We ran r2SCAN+rVV10 on wurtzite AlN with Sr on 8.33% of the cation sites and Ge on 8.33% of the cation sites (stress-free, one quasi-random Al40Sr4Ge4N48 cell) (remark: this method missed its lab check) and found that its thickness coupling coefficient kt² is 5.1 %. We ran transition-state theory on RPBE//r2SCAN+rVV10 on the etch step (*Si)SiHCl2 → *SiH + SiCl2(g) (SiCl2 leaving) on Si(111) surface with each topmost Si atom bonded to one H atom (lateral cell size: 1.15 nm²) (remark: r2SCAN+rVV10 missed its lab check on barriers) and found that its lg(k/s⁻¹) for surmounting the energy barrier at 25 °C is -16.8, its lg(k/s⁻¹) for surmounting the energy barrier at 250 °C is -4.0 and its lg(k/s⁻¹) for surmounting the energy barrier at 600 °C is 2.8. We ran r2SCAN on a Ga atom (bonded to 5 O; 3.16 Å from the defect) at an O vacancy holding one H (charge -1; as H on metal; the missing O was bonded to 2 Ga and 2 Zn; nearest metals Zn at 1.3 Å, Zn at 1.6 Å, Ga at 2.3 Å, In at 2.8 Å and Ga at 3.2 Å) in amorphous phase of InGaZnO₄ (3 K/ps quench) (remark: such values missed their lab check; a learned potential made the glass; it may ionize in a larger cell; metals trap two of the electrons, and in HSE06 such forms are almost never as stable as charge +1) and found that its C_Q(⁷¹Ga) is -10.0 MHz and its asymmetry ηQ of the quadrupole coupling tensor is 0.16. We ran rev-vdW-DF2//r2SCAN+rVV10 on the etch step (*O)2SiF2 + HF(g) + HF(g) → (*O)SiF3 + *OH + HF(g) (HF breaking the Si-O back bond, with a second HF as the proton's relay; once the site has reacted with 1 HF) on amorphous SiO2 with 1.4 free OH per nm² (at the Si that starts bonded to F at 1.58, F at 1.58, O at 1.59 and O at 1.60 Å, whose 1.60 Å bond breaks, 1.45 nm² cell) (remark: r2SCAN+rVV10 missed its lab check on barriers; a lower adsorbed state, with the proton already passed, may exist; one patch of a glass that a learned potential made; one site of one small amorphous model; the surface is metastable, as it has a lower form) and found that its activation barrier relative to the adsorbed reactants is 0.61 eV.